Calculated properties

Q: What does PBEsol on rescaled r²SCAN geometries give for S trapped at a vacancy of Al in Al3Sc (space group Pm-3m) (remark: not checked against measurements)?
A: The log10 of the vacancy concentration per host atom required to trap 50% of the S at 100 °C is -42.8, the log10 of the vacancy concentration per host atom required to trap 50% of the S at 400 °C is -23.9 and the log10 of the vacancy concentration per host atom required to trap 50% of the S at 800 °C is -15.1.

Q: What does ωB97X-D3(BJ) give for gaseous AlCl3(NMe3)⁻ (doublet, in loosely held pieces, anion of: trichloro(trimethylamine)aluminium)?
A: The minimum interatomic separation between Al and Cl is 2.171 Å and the d(Al–N) is 1.810 Å.